At the PET-OMAD-S (machine-learned potential) level, NaLiZnO2 (I4mm, tetragonal) (external pressure of 7.5 GPa) shows an average volume per atom of 11.3 Å³/atom.

According to PBEsol, Ba5Cl2Br8 (P4/n, tetragonal) has an average volume per atom of 33.8 Å³/atom.